Relaxed structures from a DFT study of interstitial Si near the interface of HfO2/SiO2 on Si(001)

They can include metastable forms and reference structures, such as a clean host or a free molecule. Learned potentials proposed many of the starting structures, and made any amorphous part.

A periodic cell (H4Hf33O130Si123), relaxed in r2SCAN:
290
Lattice="10.8885 0 0 0 10.8885 0 1.0762 -0.3654 37.9438" pbc="T T T"
O 2.845 2.737 0.135
O 8.303 8.123 0.181
Si 9.454 9.271 0.241
Si 4.028 3.858 0.27
Si 1.585 1.736 0.402
Si 1.993 7.045 0.358
Si 4.09 9.389 0.381
Si 7.505 1.798 0.548
Si 7.191 6.975 0.47
Si 9.173 3.579 0.576
Si 0.229 8.145 1.515
Si 2.817 0.051 1.583
Si 5.665 2.778 1.627
Si 8.476 0.021 1.692
Si 3.02 5.464 1.7
Si 5.618 8.199 1.708
Si 0.088 2.767 1.83
Si 8.298 5.385 1.764
Si 4.257 1.377 2.944
Si 1.545 4.161 3.042
Si 9.769 6.794 2.966
Si 1.515 9.531 2.963
Si 7.017 9.575 3.013
Si 6.915 4.105 3.123
Si 4.329 6.811 3.097
Si 9.769 1.298 3.168
Si 5.609 0.025 4.35
Si 2.909 2.736 4.339
Si 8.383 8.164 4.332
Si 8.328 2.708 4.407
Si 0.195 5.489 4.409
Si 2.893 8.19 4.351
Si 5.63 5.468 4.492
Si 0.24 10.834 4.456
Si 1.585 1.369 5.749
Si 6.956 1.366 5.744
Si 9.71 4.091 5.739
Si 1.546 6.848 5.745
Si 4.261 9.543 5.728
Si 4.233 4.084 5.753
Si 7.035 6.833 5.765
Si 9.713 9.498 5.752
Si 2.922 0.014 7.122
Si 8.338 -0.004 7.066
Si 5.605 2.731 7.096
Si 11.076 2.72 7.088
Si 8.364 5.446 7.124
Si 2.892 5.469 7.084
Si 5.633 8.184 7.093
Si 11.066 8.16 7.122
Si 9.689 1.353 8.434
Si 1.544 4.108 8.43
Si 6.999 9.546 8.446
Si 4.277 1.384 8.479
Si 6.968 4.077 8.456
Si 4.261 6.808 8.45
Si 9.713 6.809 8.491
Si 1.535 9.529 8.463
Si 5.659 0.02 9.801
Si 11.02 -0.025 9.801
Si 8.313 2.692 9.805
Si 2.906 2.775 9.799
Si 5.613 5.441 9.814
Si 11.082 5.435 9.808
Si 2.909 8.175 9.816
Si 8.336 8.188 9.825
Si 1.511 1.379 11.058
Si 9.683 4.072 11.108
Si 4.31 9.552 11.134
Si 6.99 1.327 11.231
Si 4.273 4.1 11.217
Si 1.532 6.809 11.169
Si 6.954 6.828 11.156
Si 9.664 9.535 11.241
Si 2.927 0.079 12.371
Si 10.991 2.646 12.419
Si 8.365 5.479 12.444
Si 2.91 5.504 12.548
Si 11.056 8.154 12.546
Si 5.633 2.7 12.572
Si 5.634 8.202 12.554
Si 8.274 -0.057 12.682
Si 1.476 4.038 13.673
Si 1.618 9.585 13.704
Si 7.054 4.11 13.811
Si 4.247 1.31 13.897
Si 9.695 1.323 13.941
Si 9.671 6.801 13.913
Si 4.193 6.953 13.943
Si 6.935 9.447 14.135
Si 2.555 2.487 15.006
Si 10.893 5.179 15.049
Si 5.835 5.699 14.999
Si 0.484 0.149 15.114
Si 8.643 3.009 15.181
Si 3.222 8.778 15.206
Si 5.042 10.395 15.219
O 1.516 1.339 15.526
Si 8.125 7.772 15.457
O 9.792 4.091 15.659
O 6.932 6.669 15.771
O 4.98 4.899 16.145
H 0.794 5.808 16.131
O 2.904 3.264 16.378
O 7.959 2.397 16.537
O 11.134 10.243 16.53
H 5.325 -0.064 16.618
O 2.428 8.66 16.672
O 8.79 8.046 16.946
Si 1.227 9.389 17.523
Si 5.132 4.738 17.721
Si 2.502 3.36 17.929
O 10.004 5.945 17.98
Si 7.789 2.917 18.064
O 1.013 3.992 18.091
O 6.525 3.963 18.064
Si 9.722 7.527 18.191
O 11.145 8.29 18.208
O 9.219 3.53 18.52
O 3.767 4.268 18.473
O 2.676 1.923 18.61
Si 10.48 4.555 18.684
O 1.905 10.303 18.671
O 7.304 1.748 19.031
Si 5.704 6.35 19.174
O 5.485 7.884 19.423
Si 2.053 0.774 19.555
O 8.939 7.744 19.624
O 0.576 1.335 19.932
O 6.643 10.321 20.048
O 10.725 4.838 20.24
Si 7.491 0.775 20.309
O 9.092 0.476 20.406
O 2.921 0.569 20.89
Si 6.473 5.18 21.014
Si 10.385 1.128 21.092
O 7.901 4.485 21.18
Si 9.165 8.038 21.226
Hf 5.966 8.869 21.175
O 5.316 4.122 21.481
O 10.385 8.959 21.537
O 7.088 1.418 21.722
O 3.37 5.813 21.676
O 6.397 6.641 21.746
Hf 9.796 4.548 21.908
O 10.111 2.51 21.964
O 7.815 8.644 21.989
O 9.294 6.643 22.109
O 4.225 8.291 22.083
O 2.865 3.178 22.183
Si 3.919 4.382 22.236
O 1.615 7.73 22.152
O 10.961 0.293 22.357
Si 3.066 7.21 22.442
O 5.265 10.454 22.58
Hf 3.219 1.013 22.809
Hf 0.697 9.246 23.122
O 11.368 4.902 23.189
O 2.554 9.994 23.338
Hf 7.611 6.71 23.457
Hf 6.559 0.91 23.556
O 4.907 2.054 23.649
O 1.625 1.81 23.74
O 3.864 4.628 23.883
O 6.526 5.032 23.875
Hf 10.465 1.545 24.002
O 8.917 4.92 24.009
O 8.453 2.014 24.06
O 3.366 7.193 24.108
Hf 4.499 9.22 24.13
Hf 1.878 3.823 24.198
O 5.919 7.64 24.208
O 11.518 7.838 24.666
Hf 10.483 6.058 24.813
O 10.663 10.595 24.757
O 8.812 7.523 24.869
O 6.296 10.161 24.861
Hf 5.071 5.929 25.039
O 3.776 0.356 25.077
Hf 7.553 3.628 25.052
O 11.035 3.106 25.273
O 1.421 5.49 25.537
O 6.604 1.686 25.576
Hf 4.57 2.23 25.763
O 2.741 3.029 25.927
O 5.626 4.027 25.974
Hf 2.201 7.339 26.035
O 3.74 8.802 26.041
O 6.765 6.262 26.368
O 3.804 6.047 26.558
O 8.63 9.79 26.576
O 9.819 6.002 26.673
Hf 6.843 -0.229 26.751
Hf 8.326 7.609 26.849
Hf 10.553 10.434 26.807
O 1.481 0.793 26.857
O 8.031 3.759 26.949
O 1.3 9.127 26.893
Hf 3.048 10.49 26.913
O 9.954 1.471 27.033
Hf 0.963 2.733 27.177
O 4.72 0.891 27.381
O 6.501 8.833 27.567
Hf 6.542 4.918 27.936
O 1.99 6.928 28.108
O 9.992 7.953 28.076
O 7.294 1.126 28.207
O 10.415 3.911 28.237
O 2.264 3.803 28.344
Hf 8.904 2.486 28.399
O 4.929 3.666 28.48
Hf 3.406 5.482 28.524
O 8.048 6.172 28.609
Hf 9.977 5.849 28.795
O 5.253 6.393 28.884
O 2.799 9.736 28.877
O 10.648 10.347 28.892
Hf 0.864 8.517 28.996
Hf 5.621 1.869 29.222
O 0.945 1.871 29.364
O 7.322 3.456 29.428
Hf 5.774 8.345 29.399
O 5.428 10.498 29.696
O 3.745 1.513 29.916
O 11.107 6.934 30.141
Hf 2.375 2.973 30.217
O 9.3 1.881 30.3
O 2.925 5.115 30.408
O 7.394 8.223 30.368
Hf 3.617 10.372 30.537
Hf 10.919 0.494 30.602
O 9.552 4.668 30.761
O 4.411 8.475 30.901
O 0.947 9.366 30.902
O 5.867 2.496 31.257
Hf 7.945 3.239 31.412
O 1.961 0.86 31.619
O 1.067 3.689 31.672
Si 7.723 8.403 31.939
Si 10.59 4.505 31.977
O 3.512 3.376 32.088
O 7.077 4.924 32.074
Hf 11.177 7.866 32.142
O 9.182 7.837 32.201
O 9.895 0.085 32.291
O 2.402 7.212 32.273
O 7.473 9.948 32.324
Si 4.842 2.595 32.523
Hf 2.525 5.183 32.472
O 7.821 1.702 32.648
O 11.244 5.814 32.647
O 3.22 9.836 32.718
O 6.51 7.586 32.75
Si 8.422 0.239 32.93
O 4.271 1.114 32.907
O 4.729 5.942 32.949
Si 2.757 0.473 33.007
Hf 4.064 7.953 32.962
O 9.762 3.59 33.074
Si 6.379 5.935 33.086
O 5.449 3.317 33.855
O 11.201 8.725 33.932
O 1.922 0.775 34.321
O 2.441 5.192 34.435
O 7.188 5.832 34.5
O 8.268 0.058 34.555
Si 9.978 3.436 34.732
O 3.421 7.613 34.825
O 11.505 2.884 35.07
O 9.258 7.464 35.237
O 3.484 2.537 35.333
O 8.784 2.509 35.267
O 9.636 4.911 35.288
Si 1.951 1.958 35.438
Si 5.111 2.795 35.374
Si 2.441 6.452 35.441
Si 10.754 8.139 35.355
O 6.193 1.565 35.527
Si 8.483 6.059 35.462
Si 7.806 1.237 35.554
O 11.824 6.986 35.735
O 5.434 3.807 36.615
O 10.796 9.228 36.594
O 1.849 1.268 36.903
O 2.859 5.875 36.906
O 7.85 5.996 36.959
O 8.146 0.769 37.055
H 5.81 9.592 37.111
H 10.743 3.636 37.195
O 4.079 7.888 37.865

A periodic cell (H4Hf33O130Si123, charge -1, net moment 1 μB), relaxed in r2SCAN:
290
Lattice="10.8885 0 0 0 10.8885 0 1.0762 -0.3654 37.9438" pbc="T T T"
O 2.846 2.738 0.153
O 8.303 8.125 0.193
Si 9.456 9.271 0.242
Si 4.029 3.859 0.278
Si 1.585 1.737 0.41
Si 1.993 7.043 0.355
Si 4.09 9.389 0.386
Si 7.505 1.797 0.547
Si 7.191 6.975 0.473
Si 9.173 3.578 0.581
Si 0.229 8.141 1.515
Si 2.816 0.05 1.588
Si 5.666 2.777 1.63
Si 8.476 0.02 1.693
Si 3.017 5.464 1.703
Si 5.618 8.197 1.712
Si 0.086 2.765 1.837
Si 8.296 5.383 1.767
Si 4.258 1.375 2.947
Si 1.544 4.16 3.045
Si 9.769 6.792 2.967
Si 1.514 9.527 2.965
Si 7.017 9.574 3.014
Si 6.914 4.103 3.127
Si 4.327 6.809 3.1
Si 9.767 1.295 3.171
Si 2.908 2.733 4.341
Si 8.381 8.161 4.332
Si 5.608 0.021 4.352
Si 8.326 2.704 4.41
Si 0.192 5.486 4.411
Si 2.89 8.187 4.354
Si 5.627 5.464 4.494
Si 0.238 10.829 4.457
Si 1.583 1.365 5.749
Si 6.954 1.361 5.747
Si 9.708 4.087 5.741
Si 1.544 6.844 5.747
Si 4.259 9.539 5.729
Si 4.23 4.08 5.756
Si 7.033 6.83 5.765
Si 9.71 9.493 5.754
Si 2.919 0.01 7.122
Si 8.335 -0.01 7.068
Si 5.602 2.726 7.096
Si 11.073 2.715 7.089
Si 8.361 5.441 7.124
Si 2.887 5.465 7.087
Si 5.631 8.179 7.095
Si 11.063 8.154 7.123
Si 9.686 1.348 8.435
Si 1.539 4.103 8.432
Si 6.996 9.538 8.448
Si 4.275 1.377 8.479
Si 6.963 4.073 8.455
Si 4.258 6.803 8.452
Si 9.709 6.802 8.49
Si 1.532 9.523 8.462
Si 5.654 0.012 9.802
Si 11.017 -0.033 9.799
Si 8.307 2.688 9.803
Si 2.906 2.771 9.797
Si 5.609 5.435 9.816
Si 11.072 5.426 9.81
Si 2.905 8.17 9.816
Si 8.331 8.175 9.827
Si 1.511 1.372 11.049
Si 9.668 4.068 11.113
Si 4.308 9.542 11.137
Si 6.983 1.324 11.228
Si 4.269 4.093 11.22
Si 1.529 6.801 11.163
Si 6.95 6.816 11.162
Si 9.66 9.524 11.236
Si 2.924 0.076 12.368
Si 10.99 2.639 12.405
Si 2.904 5.499 12.547
Si 8.345 5.462 12.464
Si 11.052 8.14 12.54
Si 5.631 2.696 12.577
Si 5.628 8.188 12.558
Si 8.269 -0.064 12.668
Si 1.467 4.03 13.663
Si 1.617 9.572 13.688
Si 7.031 4.098 13.846
Si 4.24 1.308 13.897
Si 9.697 1.312 13.916
Si 9.667 6.791 13.911
Si 4.193 6.933 13.949
Si 6.935 9.444 14.124
Si 2.546 2.487 15.006
Si 10.884 5.163 15.047
Si 0.478 0.134 15.092
Si 5.801 5.675 15.06
Si 8.64 2.975 15.177
Si 3.226 8.769 15.189
Si 5.042 10.39 15.207
Si 8.126 7.776 15.448
O 1.513 1.323 15.493
O 9.782 4.07 15.641
O 6.931 6.68 15.722
H 0.792 5.791 16.122
O 4.942 4.925 16.211
O 2.859 3.27 16.372
O 7.987 2.299 16.507
O 11.128 10.233 16.506
H 5.324 -0.074 16.607
O 2.433 8.666 16.647
O 8.801 8.071 16.922
Si 1.23 9.388 17.503
Si 5.104 4.709 17.815
Si 2.435 3.397 17.923
O 9.985 5.952 17.944
Si 7.711 2.798 18.036
O 6.3 3.597 18.009
O 0.906 3.953 18.035
Si 9.723 7.53 18.172
O 11.159 8.275 18.17
O 9.073 3.577 18.475
O 3.644 4.348 18.47
O 2.614 1.957 18.606
Si 10.385 4.535 18.644
O 1.908 10.315 18.637
Si 6.286 6.241 18.913
O 7.418 1.575 19.009
O 5.693 7.714 19.314
Si 2.007 0.787 19.533
O 9 7.789 19.618
O 11.385 1.279 19.884
O 6.593 10.261 20.128
O 10.651 4.788 20.201
Si 7.481 0.688 20.357
O 9.069 0.358 20.545
O 2.857 0.596 20.878
Si 6.508 5.104 20.916
Hf 5.961 8.622 21.008
Si 10.38 1.077 21.113
Si 9.18 8.022 21.23
O 7.89 4.392 21.334
O 5.296 4.111 21.426
O 10.36 8.965 21.611
O 7.05 1.418 21.718
O 3.369 5.846 21.683
O 6.358 6.551 21.703
Hf 9.796 4.513 21.912
O 10.125 2.475 21.965
O 7.787 8.55 21.958
O 9.319 6.609 22.078
O 1.645 7.788 22.137
O 4.255 8.342 22.064
O 2.867 3.208 22.192
Si 3.932 4.412 22.216
O 11.038 0.298 22.37
Si 3.089 7.248 22.432
O 5.059 10.662 22.681
Hf 3.252 1.02 22.784
Hf 0.712 9.265 23.148
O 11.377 4.898 23.191
Hf 7.607 6.689 23.394
O 2.558 10.023 23.395
Hf 6.501 0.96 23.555
O 4.895 2.165 23.713
O 1.648 1.832 23.78
O 3.873 4.673 23.872
O 6.529 5.036 23.904
Hf 10.489 1.57 23.998
O 8.928 4.918 24.016
O 8.467 2.041 24.071
O 3.377 7.238 24.098
Hf 4.518 9.269 24.123
Hf 1.907 3.836 24.187
O 5.932 7.645 24.173
O 11.515 7.85 24.675
Hf 10.49 6.059 24.8
O 8.797 7.505 24.841
O 6.339 10.172 24.822
O 10.665 10.621 24.769
Hf 5.081 5.961 25.03
O 3.803 0.397 25.141
Hf 7.57 3.64 25.05
O 11.036 3.134 25.282
O 1.429 5.515 25.535
O 6.607 1.699 25.597
Hf 4.572 2.275 25.797
O 2.742 3.071 25.949
O 5.641 4.064 26.011
Hf 2.21 7.363 26.023
O 3.75 8.827 26.038
O 6.75 6.307 26.394
O 3.808 6.071 26.558
O 8.642 9.795 26.572
Hf 6.863 -0.201 26.723
O 9.815 6.017 26.666
Hf 8.331 7.616 26.818
Hf 10.563 10.454 26.806
O 1.488 0.816 26.88
O 1.309 9.149 26.897
Hf 3.065 10.515 26.916
O 9.96 1.488 27.045
O 8.036 3.776 26.96
Hf 0.964 2.758 27.163
O 4.733 0.916 27.424
O 6.491 8.877 27.567
Hf 6.536 4.931 27.928
O 1.988 6.944 28.107
O 10.002 7.964 28.071
O 7.308 1.126 28.216
O 10.417 3.927 28.246
Hf 8.904 2.503 28.397
O 2.254 3.827 28.356
O 4.922 3.676 28.495
Hf 3.404 5.504 28.515
O 8.052 6.178 28.611
Hf 9.977 5.87 28.782
O 5.248 6.414 28.891
O 2.812 9.737 28.888
O 10.651 10.361 28.901
Hf 0.868 8.532 28.991
Hf 5.624 1.868 29.221
O 0.948 1.887 29.39
O 7.315 3.458 29.435
Hf 5.774 8.366 29.388
O 5.432 10.516 29.73
O 3.746 1.523 29.938
O 11.105 6.952 30.148
Hf 2.384 2.991 30.214
O 9.299 1.893 30.309
O 2.933 5.14 30.413
O 7.393 8.238 30.367
Hf 3.614 10.383 30.545
Hf 10.921 0.51 30.602
O 9.548 4.675 30.774
O 4.418 8.485 30.913
O 0.957 9.379 30.907
O 5.871 2.502 31.273
Hf 7.944 3.245 31.405
O 1.963 0.865 31.64
O 1.074 3.707 31.675
Si 7.723 8.42 31.934
Si 10.593 4.516 31.982
O 3.516 3.394 32.096
O 7.085 4.934 32.082
Hf 11.178 7.878 32.13
O 9.183 7.858 32.205
O 9.901 0.095 32.301
O 2.402 7.228 32.281
O 7.473 9.964 32.326
Si 4.843 2.609 32.53
Hf 2.524 5.198 32.461
O 7.83 1.719 32.665
O 11.243 5.827 32.653
O 3.234 9.849 32.74
O 6.518 7.599 32.756
Si 8.426 0.252 32.931
O 4.27 1.137 32.94
Si 2.761 0.483 33.021
O 4.737 5.954 32.955
Hf 4.071 7.964 32.955
O 9.779 3.597 33.089
Si 6.385 5.949 33.086
O 5.449 3.334 33.866
O 11.206 8.731 33.935
O 1.927 0.78 34.338
O 2.445 5.198 34.433
O 7.192 5.844 34.505
O 8.27 0.063 34.559
Si 9.986 3.444 34.739
O 3.431 7.622 34.832
O 11.511 2.893 35.092
O 9.265 7.469 35.249
O 8.795 2.514 35.283
O 9.639 4.916 35.304
Si 1.955 1.965 35.448
O 3.487 2.545 35.356
Si 5.113 2.805 35.379
Si 2.451 6.459 35.434
Si 10.763 8.143 35.353
O 6.199 1.578 35.536
Si 8.487 6.065 35.464
Si 7.811 1.245 35.554
O 11.834 6.995 35.745
O 5.436 3.811 36.627
O 10.798 9.23 36.599
O 1.85 1.272 36.915
O 2.864 5.875 36.904
O 7.849 6.002 36.963
O 8.145 0.77 37.057
H 5.812 9.593 37.117
H 10.751 3.638 37.205
O 4.079 7.889 37.873

A periodic cell (H4Hf33O130Si123), relaxed in r2SCAN:
290
Lattice="10.8885 0 0 0 10.8885 0 1.0762 -0.3654 37.9438" pbc="T T T"
O 2.86 2.748 0.128
O 8.325 8.129 0.179
Si 9.469 9.285 0.241
Si 4.041 3.871 0.266
Si 1.599 1.749 0.405
Si 2.015 7.067 0.36
Si 4.114 9.406 0.397
Si 7.208 6.987 0.478
Si 7.521 1.815 0.552
Si 9.193 3.598 0.585
Si 0.253 8.169 1.523
Si 2.838 0.071 1.596
Si 5.686 2.802 1.634
Si 8.499 0.039 1.697
Si 3.043 5.484 1.703
Si 5.644 8.217 1.725
Si 0.112 2.787 1.839
Si 8.32 5.404 1.779
Si 4.283 1.4 2.958
Si 9.796 6.816 2.979
Si 1.541 9.552 2.982
Si 7.046 9.595 3.029
Si 6.938 4.124 3.142
Si 1.573 4.181 3.053
Si 4.355 6.826 3.112
Si 9.796 1.317 3.179
Si 5.642 0.052 4.367
Si 8.361 2.729 4.426
Si 2.942 2.762 4.359
Si 0.228 5.515 4.424
Si 2.925 8.213 4.371
Si 8.417 8.19 4.351
Si 0.271 -0.028 4.478
Si 5.659 5.491 4.519
Si 4.298 9.568 5.748
Si 1.621 1.398 5.774
Si 6.992 1.387 5.769
Si 4.263 4.106 5.786
Si 9.747 4.117 5.76
Si 1.58 6.87 5.769
Si 7.072 6.862 5.79
Si 9.747 9.522 5.78
Si 2.967 0.046 7.146
Si 8.373 0.021 7.1
Si 0.229 2.756 7.118
Si 5.65 2.758 7.126
Si 2.923 5.498 7.121
Si 5.677 8.219 7.123
Si 8.408 5.477 7.15
Si 0.219 8.186 7.151
Si 4.329 1.409 8.513
Si 9.728 1.388 8.459
Si 1.576 4.143 8.482
Si 7.012 4.113 8.487
Si 4.309 6.838 8.477
Si 9.759 6.835 8.528
Si 1.584 9.557 8.486
Si 7.042 9.573 8.497
Si 11.067 0.008 9.814
Si 8.363 2.736 9.838
Si 2.971 2.815 9.829
Si 2.968 8.21 9.843
Si 5.71 0.057 9.861
Si 5.664 5.481 9.852
Si 11.113 5.472 9.879
Si 8.382 8.203 9.874
Si 1.569 1.411 11.059
Si 9.695 4.112 11.188
Si 7.003 6.844 11.227
Si 1.605 6.853 11.208
Si 4.368 9.568 11.188
Si 7.045 1.393 11.281
Si 4.335 4.141 11.265
Si 9.722 9.568 11.259
Si 2.971 0.115 12.385
Si 11.076 2.688 12.426
Si 8.349 5.477 12.58
Si 2.985 5.552 12.602
Si 5.699 8.225 12.632
Si 11.131 8.207 12.569
Si 8.35 -0.003 12.691
Si 5.699 2.77 12.652
Si 1.543 4.077 13.7
Si 1.684 9.64 13.747
Si 4.283 1.355 13.898
Si 9.807 1.355 13.927
Si 9.753 6.841 13.912
Si 4.276 6.959 14.047
Si 7.029 4.141 14.06
Si 7.026 9.528 14.163
Si 2.643 2.559 15.055
Si 10.953 5.212 15.067
Si 0.582 0.223 15.168
Si 8.755 2.978 15.216
Si 3.301 8.814 15.22
Si 5.099 10.454 15.211
Si 5.875 5.818 15.319
Si 8.28 7.882 15.443
O 1.592 1.432 15.613
O 9.863 4.114 15.682
O 7.099 6.806 15.766
H 0.862 5.838 16.145
O 3.089 3.386 16.383
H 5.331 0.044 16.612
O 8.261 2.183 16.565
O 11.224 10.294 16.574
O 5.126 5.512 16.735
O 2.527 8.718 16.695
O 9.012 8.103 16.908
Si 1.324 9.426 17.547
O 6.533 3.629 17.762
Si 2.658 3.416 17.944
Si 7.907 2.807 18.023
O 10.132 5.962 18.013
O 1.134 3.999 18.109
Si 5.364 4.701 18.102
Si 9.862 7.544 18.18
O 11.281 8.306 18.251
O 2.809 1.922 18.528
O 9.275 3.556 18.5
Si 6.815 9.747 18.545
O 3.886 4.249 18.622
Si 10.574 4.539 18.673
O 1.982 10.333 18.709
O 7.452 1.723 19.115
O 6.017 5.545 19.314
O 5.699 8.823 19.333
Si 2.185 0.828 19.527
O 9.012 7.825 19.575
O 0.751 1.466 19.955
Si 7.706 0.521 20.192
O 10.758 4.783 20.249
O 9.335 0.385 20.254
Si 6.362 5.159 20.844
O 3.065 0.587 20.854
Si 10.517 1.128 21.038
O 7.81 4.527 21.152
Si 9.139 8.023 21.197
Hf 5.831 8.71 21.268
O 5.246 4.121 21.433
O 6.277 6.623 21.567
O 10.279 8.992 21.637
O 7.248 0.965 21.676
O 3.203 5.726 21.698
Hf 9.725 4.501 21.847
O 10.073 2.458 21.921
O 7.752 8.582 21.915
O 9.262 6.606 22.035
O 4.073 8.191 22.014
O 2.824 3.111 22.178
Si 3.86 4.332 22.207
O 1.477 7.667 22.185
O 11.094 0.305 22.31
Si 2.925 7.127 22.441
O 5.254 10.319 22.543
Hf 3.171 0.997 22.791
Hf 11.533 9.239 23.147
O 11.293 4.84 23.166
Hf 7.547 6.627 23.329
O 2.534 9.943 23.308
Hf 6.561 0.788 23.524
O 4.915 1.955 23.567
O 1.6 1.792 23.768
O 6.46 4.993 23.834
Hf 10.432 1.536 23.948
O 3.83 4.562 23.865
O 8.851 4.874 23.943
O 8.401 1.981 24
O 3.282 7.15 24.1
O 5.842 7.586 24.066
Hf 4.408 9.172 24.119
Hf 1.827 3.803 24.191
O 11.432 7.821 24.69
O 10.598 10.588 24.716
Hf 10.413 6.027 24.759
O 8.695 7.448 24.782
O 6.227 10.103 24.854
O 3.728 0.318 25.046
Hf 7.499 3.583 25.004
Hf 5.018 5.897 25.003
O 10.979 3.063 25.259
O 6.572 1.631 25.537
O 1.349 5.459 25.508
Hf 4.532 2.188 25.704
O 2.708 2.999 25.917
O 5.581 3.983 25.936
Hf 2.135 7.3 26.029
O 3.69 8.764 26.031
O 6.676 6.258 26.337
O 3.745 6.003 26.529
O 8.584 9.761 26.521
O 9.745 5.982 26.619
Hf 6.801 -0.25 26.738
O 1.436 0.764 26.832
Hf 8.27 7.578 26.785
Hf 10.504 10.411 26.785
O 7.98 3.738 26.902
O 1.26 9.112 26.875
Hf 3.003 10.465 26.901
O 9.91 1.441 27.031
Hf 0.925 2.706 27.166
O 4.672 0.886 27.347
O 6.468 8.813 27.55
Hf 6.494 4.901 27.899
O 9.953 7.932 28.019
O 1.939 6.902 28.093
O 7.248 1.114 28.184
O 10.369 3.903 28.203
O 2.219 3.787 28.331
Hf 8.858 2.479 28.373
O 4.887 3.666 28.469
Hf 3.369 5.462 28.51
O 7.998 6.163 28.562
Hf 9.929 5.844 28.758
O 5.212 6.382 28.86
O 2.753 9.723 28.862
O 10.597 10.326 28.868
Hf 11.701 8.504 28.976
Hf 5.579 1.865 29.201
O 0.911 1.854 29.341
O 7.283 3.453 29.401
Hf 5.75 8.325 29.386
O 5.39 10.484 29.662
O 3.71 1.501 29.897
O 11.045 6.93 30.115
Hf 2.338 2.961 30.207
O 9.262 1.87 30.271
O 2.888 5.1 30.395
O 7.368 8.214 30.364
Hf 3.585 10.358 30.519
Hf 10.88 0.481 30.581
O 9.52 4.657 30.74
O 4.385 8.466 30.884
O 0.904 9.355 30.881
O 5.834 2.492 31.235
Hf 7.91 3.235 31.392
O 1.925 0.853 31.604
O 1.035 3.677 31.658
Si 7.695 8.401 31.935
Si 10.558 4.497 31.959
O 3.483 3.368 32.079
O 7.055 4.919 32.072
Hf 11.148 7.859 32.134
O 9.155 7.836 32.199
O 9.865 0.085 32.275
O 2.378 7.202 32.255
O 7.446 9.945 32.321
Si 4.816 2.587 32.511
Hf 2.496 5.174 32.467
O 7.793 1.701 32.628
O 11.218 5.807 32.623
O 6.483 7.582 32.746
O 3.186 9.829 32.695
Si 8.394 0.241 32.923
O 4.244 1.103 32.882
O 4.708 5.936 32.947
Hf 4.039 7.946 32.95
Si 2.727 0.467 32.992
O 9.739 3.589 33.064
Si 6.359 5.931 33.089
O 5.432 3.304 33.84
O 11.184 8.718 33.921
O 1.91 0.776 34.315
O 2.42 5.2 34.429
O 8.251 0.066 34.548
O 7.174 5.835 34.501
Si 9.966 3.44 34.724
O 3.399 7.622 34.81
O 11.492 2.883 35.062
O 9.245 7.471 35.234
O 3.474 2.54 35.322
O 8.77 2.515 35.257
O 9.625 4.916 35.276
Si 1.942 1.959 35.436
Si 5.101 2.796 35.37
Si 2.427 6.46 35.44
Si 10.742 8.144 35.353
O 6.184 1.567 35.526
Si 8.473 6.064 35.464
Si 7.798 1.243 35.558
O 11.809 6.988 35.732
O 5.433 3.815 36.602
O 10.797 9.237 36.587
O 1.854 1.277 36.905
O 2.863 5.901 36.905
O 7.856 6.005 36.967
O 8.151 0.786 37.058
H 5.839 9.613 37.131
H 10.758 3.657 37.202
O 4.109 7.904 37.864
